With r²SCAN, we obtain for CaSiO2 (P21) a calculated energy band gap of 0.0 eV.
With r²SCAN, we obtain for Sc₂Re (Pm) (remark: the magnetic order is undecided) a largest local moment of 0.50 Bohr magnetons, a μ_0M of 0.17 T, an absolute spin polarisation at the Fermi level of 3 % and a min(E_non-FM) − E_FM of 0.0 meV per magnetic atom.
With r²SCAN, we obtain for K2MgGeTe4 (I-42m) a bulk modulus B of 19 GPa.
With r²SCAN, we obtain for a (001) slab of Mn₄Ir₃Al (I-4m2) a γ_surf of 2.2 J/m^2.